* Pca2_1 Hf0.5Zr0.5O2(111) ferroelectric capacitor with Rh(111) electrodes under short-circuit boundary conditions, 6 cation planes thick, ordered alloy, fcc Rh strained to fit the film, abrupt single-domain model, polarization counted from cubic fluorite, with 1/2 O added for each outermost cation at its top interface, polarized toward the top interface, at the interface that the polarization points away from: r²SCAN+rVV10 (remark: not checked against measurements) areal density of O(film)–Rh(electrode) contacts 11.0 per nm², minimum O(film)–Rh(electrode) interatomic distance d_min 1.97 angstrom, mean contact distance between the film's oxygen and the electrode's rhodium atoms 2.16 angstrom, areal density of Zr(film)–Rh(electrode) contacts 17.7 per nm², minimum Zr(film)–Rh(electrode) interatomic distance d_min 2.96 angstrom, mean contact distance between the film's zirconium and the electrode's rhodium atoms 3.47 angstrom